Computed values

Task: estimate the r²SCAN result for Sc7Te (space group Cmcm).
Answer: incompressibility 62 GPa

Q: What does r2SCAN+U give for CaCo3V4O12 (space group P1)?
A: The incompressibility is 211 GPa.

Task: estimate the r2SCAN+U result for Pr2NiO4 (space group P42/ncm).
Answer: incompressibility 142 GPa

Task: estimate the r²SCAN result for Co7Al3 (space group C2/m).
Answer: incompressibility 178 GPa